[DFT-r2SCAN] ordered Mg₀.₅Zn₀.₅SnP₁.₅Sb₀.₅ [P1]: volume = 25.8 Å³ per atom
[DFT (LDA)] AuAg4 [I4/m], at 10 GPa: volume = 15.3 Å³ per atom
[r²SCAN+D3(BJ)] Ti₂SnS₅Te [P1]: lowest optical phonon at the zone centre (negative if imaginary) = 57.63 cm⁻¹
[PET-OMAD-S (machine-learned potential)] SrCaZnAs₂ [Cmc2₁]: volume = 24.3 Å³ per atom
[SCAN] TaSi3CGe3 [Pmm2]: density of states within about 0.2 eV of the Fermi level = 0.356 states/eV per atom
[DFT-r2SCAN] CsRb2TlCl4 [I4/mmm]: volume = 37.2 Å³ per atom
[PBEsol+DMFT] VMn2Ga [P4/mmm]: largest lasting moment of a d shell in the paramagnet = 1.721 μB, largest instantaneous moment of a d shell = 2.593 μB, mass enhancement of the quasiparticles = 3.583
[DFT-HSE06] Na₂Te [P4/nmm]: theoretical band gap = 2.36 eV
[PET-OMAD-S (machine-learned potential)] CaAg₂S₂ [I4₁/amd]: elastic constant C44 = 13.30 GPa, Poisson's ratio (Hill average) = 0.335, longitudinal speed of sound in a polycrystal = 3.780 km/s, transverse speed of sound in a polycrystal = 1.883 km/s, elastic Debye temperature = 229.4 K
[DFT-HSE06] BaSrZrPdO₆ [F4̄3m]: theoretical band gap = 3.04 eV
[r²SCAN+rVV10] Cd₃Zn₄Te₇ [R3m]: hole mass (harmonic mean over directions) = 0.276 m_e
[MS2] ZrRu2Ge [P4/mmm]: energy of formation = -0.63 eV per atom
[r²SCAN+D3(BJ)] ordered SrS₀.₂₅Se₀.₇₅ [P4/mmm]: lowest optical phonon at the zone centre (negative if imaginary) = 52.11 cm⁻¹, mean electronic relative permittivity = 4.621, long-wavelength refractive index (mean over directions) = 2.150, birefringence (extraordinary less ordinary index) = -0.002
[DFT-r2SCAN] CaIrPtO6 [P312]: lattice constant a = 5.212 Å, lattice constant c = 4.940 Å, density = 7.476 g/cm³, mean distance to the nearest neighbour = 1.994 Å
[PET-OMat-S+D3(BJ) (machine-learned potential)] AgZn₂InSe₄ [I4̄2m], biaxial ε_∥ = -1.5%, (001) plane: energy relative to the unstrained cell = 1.824 meV/atom, mean in-plane stress, positive in tension = -0.791 GPa
[DFT-HSE06] PtAgCu₂ [P4mm] (remark: doubtful: it includes the strain energy of another functional's geometry): energy of formation = -0.04 eV per atom
[MACE-MPA-0 (machine-learned potential)] MgYCu4 [F-43m]: energy of formation = -0.23 eV per atom
[PET-OMAD-S (machine-learned potential)] ordered Mg₀.₄Cd₀.₆S [R3m]: volume = 23.9 Å³ per atom
[DFT-HSE06] MoSi2 [P4/mmm], on the lattice of FeSi2: lowest optical phonon at the zone centre (negative if imaginary) = 224.4 cm⁻¹
[DFT-HSE06] Pd₃InSnBi [R3]: density of states within about 0.2 eV of the Fermi level = 0.335 states/eV per atom
[DFT (LDA)] Ni₃Co₂Cu [P3̄m1], using the Ti₃Co₂Cu cell parameters: density of states within about 0.2 eV of the Fermi level = 2.358 states/eV per atom, spin polarisation near the Fermi level = -84.30 %, largest spin moment on one atom = 1.881 μB
[r²SCAN+D3(BJ)-ATM] MgGeP2 [I-42d], +1% biaxial strain in the (100) plane: energy relative to the unstrained cell = 1.407 meV/atom, mean in-plane stress, positive in tension = 1.023 GPa
[DFT-HSE06] ordered Sn₀.₈₇₅Si₀.₁₂₅ [R3m]: volume = 33.1 Å³ per atom
[DFT-r2SCAN] ordered Ba₀.₅Ca₀.₅IrGe₃ [Amm2]: lattice constant a = 6.366 Å, lattice constant b = 6.342 Å, lattice constant c = 10.10 Å, density = 8.123 g/cm³, mean distance to the nearest neighbour = 2.611 Å, shortest distance from Ca to its first shell of neighbours = 3.282 Å
[PET-OMat-S (machine-learned potential)] CuHg₂GaTe₃S [P1]: shear modulus (Hill average) = 18.29 GPa, Young's modulus (Hill average) = 48.03 GPa, highest zone-centre vibration of the computed cell = 289.4 cm⁻¹, energy of mixing from CuHg2GaTe4 and CuHg2GaS4 in the I-4 structure = 14.25 meV/atom, Poisson's ratio (Hill average) = 0.313, longitudinal speed of sound in a polycrystal = 3.179 km/s
[r²SCAN+rVV10] Hf₂PtPd [P4/mmm]: volume = 17.9 Å³ per atom
[DFT-PBEsol] RbIrTe₂ [P6₃/mmc] (remark: doubtful): static permittivity = 15.0
[DD-PBE0] Mg2SeTe [P4/mmm], +3.38% shear strain between [100] and [001]: theoretical smallest direct gap = 1.492 eV
[DFT (LDA)] Y₃Ge₂ [R3̄m] (remark: without LO-TO splitting): top optical phonon = 205 cm⁻¹
[DFT-r2SCAN] AgSc₄AlSe₈ [P4̄2m]: mean electron mass = 3.15 electron masses
[DFT-PBEsol] HgSb₂Se₂Cl₂ [C2/m], +2.4% biaxial (001) strain at constant perpendicular cell length (remark: without LO-TO splitting): top optical phonon = 204 cm⁻¹
[HSE12] CuMnAs [P4/nmm] (remark: not the ground state; doubtful: it relaxed to a cell whose proportions differ from the given one's by over 8%): volume = 16.4 Å³ per atom